Calculated properties

elementary step COH* + * → CO* + H* on tetragonal WSi2(112) with Si termination; rev-vdW-DF2; d_TS(O-H), breaking bond: 1.36 angstrom; magnitude of the TS imaginary frequency with the slab atoms held fixed: 1396 1/cm; transition-state net Bader charge of the adsorbate: -1.39 e; zero-point energy correction to the forward activation energy: -0.18 eV
H atom transfer from adsorbed COH to the Al-terminated θ-CuAl2(001) surface, leaving CO*; rev-vdW-DF2; d_TS(O-H), breaking bond: 1.38 angstrom; magnitude of the TS imaginary frequency with the slab atoms held fixed: 1222 1/cm; transition-state net Bader charge of the adsorbate: -2.38 e; zero-point energy correction to the forward activation energy: -0.18 eV
HCOOH(ads) → HCOO(ads) + H(ads) on the Ru(10-11) surface; rev-vdW-DF2; d_TS(O-H), breaking bond: 1.33 angstrom; magnitude of the TS imaginary frequency with the slab atoms held fixed: 1098 1/cm; transition-state net Bader charge of the adsorbate: -0.35 e; zero-point energy correction to the forward activation energy: -0.18 eV
H transfer from H2O* to hfac* to form Hhfac* and OH* on the Rh(211) surface, Hhfac: hexafluoroacetylacetone (enol), hfac: hexafluoroacetylacetonate; rev-vdW-DF2; d_TS(O-H), breaking bond: 1.29 angstrom; transition-state O–H distance for the bond being formed: 1.18 angstrom; magnitude of the TS imaginary frequency with the slab atoms held fixed: 911 1/cm; transition-state net Bader charge of the adsorbate: -1.18 e; zero-point energy correction to the forward activation energy: -0.09 eV
the reaction HCOOH* + F* → HCOO* + HF* on Ir(211); rev-vdW-DF2 (remark: the saddle is mainly another motion than the bond's breaking); d_TS(O-H), breaking bond: 1.47 angstrom; transition-state H–F distance for the bond being formed: 1.01 angstrom; magnitude of the TS imaginary frequency with the slab atoms held fixed: 246 1/cm; transition-state net Bader charge of the adsorbate: -0.61 e; zero-point energy correction to the forward activation energy: -0.05 eV
reaction CH3CH2OH* + Cl* → CH3CH2O* + HCl* on the Cu(111) surface; rev-vdW-DF2; d_TS(O-H), breaking bond: 2.18 angstrom; transition-state H–Cl distance for the bond being formed: 1.31 angstrom; magnitude of the TS imaginary frequency with the slab atoms held fixed: 84 1/cm; transition-state net Bader charge of the adsorbate: -0.60 e; zero-point energy correction to the forward activation energy: -0.12 eV
the reaction OH* → H* + O* on Si-terminated tetragonal MoSi2(112); rev-vdW-DF2 (remark: the surface itself rearranges); d_TS(O-H), breaking bond: 1.29 angstrom; magnitude of the TS imaginary frequency with the slab atoms held fixed: 1483 1/cm; transition-state net Bader charge of the adsorbate: -1.27 e; zero-point energy correction to the forward activation energy: -0.16 eV
Mo(OH)F4(ads) → MoOF4(ads) + H(ads) on the Mo(110) surface; rev-vdW-DF2; d_TS(O-H), breaking bond: 1.26 angstrom; magnitude of the TS imaginary frequency with the slab atoms held fixed: 1434 1/cm; transition-state net Bader charge of the adsorbate: -1.58 e; zero-point energy correction to the forward activation energy: -0.20 eV
reaction H2O* + Cl* → HCl* + OH* on Si/Ti-terminated C54-TiSi2(131) (axes a < b < c); rev-vdW-DF2 (remark: freeing the products takes more than this barrier; a reactant or product has no intact minimum); d_TS(O-H), breaking bond: 1.31 angstrom; transition-state H–Cl distance for the bond being formed: 1.49 angstrom; magnitude of the TS imaginary frequency with the slab atoms held fixed: 370 1/cm; transition-state net Bader charge of the adsorbate: -0.69 e; zero-point energy correction to the forward activation energy: -0.16 eV
CHOH(ads) → HCO(ads) + H(ads) on the Pt(111) surface; rev-vdW-DF2; d_TS(O-H), breaking bond: 1.35 angstrom; magnitude of the TS imaginary frequency with the slab atoms held fixed: 897 1/cm; transition-state net Bader charge of the adsorbate: 0.21 e; zero-point energy correction to the forward activation energy: -0.17 eV
surface reaction CH3C(CH)OH* → CH3C(CH)O* + H* on the Si-terminated MnP-type RhSi(011) surface (axes b < a < c); rev-vdW-DF2; d_TS(O-H), breaking bond: 1.23 angstrom; magnitude of the TS imaginary frequency with the slab atoms held fixed: 1157 1/cm; transition-state net Bader charge of the adsorbate: -0.97 e; zero-point energy correction to the forward activation energy: -0.16 eV
Mo(NH2)(OH)(ad) → MoO(NH2)(ad) + H(ad) on β-Mo2N(001) (Mo/N-terminated); rev-vdW-DF2; d_TS(O-H), breaking bond: 1.31 angstrom; magnitude of the TS imaginary frequency with the slab atoms held fixed: 1485 1/cm; transition-state net Bader charge of the adsorbate: -0.61 e; zero-point energy correction to the forward activation energy: -0.18 eV